DFT-HSE06 gives a (100) slab of Ta-Mo compound TaMo10 [C2/m, No. 12] (thickness t = 11.2 Å) a computed band gap of 0.00 eV.
Experimentally, YCuO2 (phase not stated) has an optical gap of 3.5 eV. DFT-r2SCAN predicts that 2H-YCuO2 [P63/mmc] has a computed widest gap near the Fermi level of 3.006 eV and a computed gap between filled and empty levels of 3.006 eV.
WC predicts that thulium monoantimonide [Fm-3m, No. 225] has a density of states within about 0.2 eV of the Fermi level of 8.579 states/eV per atom, a mean Fermi velocity of 0.458 10⁵ m/s, a spin polarisation near the Fermi level of -92.71 % and a largest spin moment on one atom of 1.430 μB.
DFT (LDA) predicts that cadmium monosulfide (11-20) [R3m, No. 160] (thickness t = 8.2 Å) (remark: doubtful: it includes the strain energy of another functional's geometry) has a surface energy of 0.48 J/m².